First-principles data

Q: What does HSE06 hybrid DFT give for a pair made of substitutional zirconium on the aluminum site and substitutional magnesium on the aluminum site (ZrAl–MgAl) in alpha-aluminium oxide (charge +1, spin 1/2, about C1 symmetry, nucleus: Al with 6 O at 1.81 to 2.01 Å, 1.84 Å from the atom with the most spin)?
A: The quadrupole coupling eQVzz/h of ²⁷Al is -3.50 MHz, the field-gradient asymmetry η is 0.81, the net spin on the atom (in its Voronoi cell) is -0.009 electrons, the net s spin on the atom (in its PAW sphere) is -0.003 electrons, the net p spin on the atom (in its PAW sphere) is -0.005 electrons and the net d spin on the atom (in its PAW sphere) is -0.002 electrons.

Task: estimate the PBEsol on HSE06 geometries result for substitutional zirconium on the aluminum site (ZrAl) in aluminium nitride (charge -1, spin 1, about C3v symmetry, nucleus: Al with 4 N at 1.85 to 1.92 Å, 3.35 Å from the atom with the most spin, mean of 3 alike).
Answer: quadrupole coupling eQVzz/h of ²⁷Al -4.45 MHz and net spin on the atom (in its Voronoi cell) 0.016 electrons